DFT results

Calculations on ZrPt2Mg (P42/mmc) with DFT-PBEsol yield a density of states within about 0.4 eV of the Fermi level of 0.633 states/eV per atom.
With DFT-PBEsol, we obtain for HfZr3P4 (P-3m1) a density of states within about 0.4 eV of the Fermi level of 0.290 states/eV per atom.
With LAK, we obtain for Ni8PdAu3 (P-6m2) a density of states within about 0.4 eV of the Fermi level of 0.968 states/eV per atom, a spin polarisation near the Fermi level of -70.74 % and a largest spin moment on one atom of 1.035 μB.
With GAM, we obtain for Pt3AgCd2 (P4/mmm) an energy of formation of -0.21 eV/atom.
Calculations on Pd5CuAg4 (P4/mmm) with PET-OMat-S (machine-learned potential) (remark: without LO-TO splitting) yield a top optical phonon of 214 cm-1.
With mBEEF, we obtain for MgAgZn2Te4 (Ama2) a density of states within about 0.4 eV of the Fermi level of 0.395 states/eV per atom.
Calculations on C8H6I4 (P-1) with rVV10 yield an energy of formation of -0.10 eV/atom.
Calculations on Hg2Be2SeTe3 (P3m1) (+2.4% biaxial strain in the (10-10) plane) with PET-OMAD-S (machine-learned potential) yield a volume of 27.3 Å³/atom.
With DFT (r2SCAN), we obtain for RhCo2Ni (Pmm2) (+1.5% biaxial strain in the (001) plane, other dimensions held) a net moment of 1.35 μB/atom.
Calculations on AlAuB4 (P6/mmm) (at 6 GPa) with MN12-L yield a density of states within about 0.2 eV of the Fermi level of 0.126 states/eV per atom.
With LAK, we obtain for Pb4ZnS5 (I4) (remark: doubtful: the cell isn't fully relaxed) a volume of 26.6 Å³/atom.
Calculations on PuSe (Pm-3m) with DFT-PBEsol yield a net moment of 2.96 μB/atom.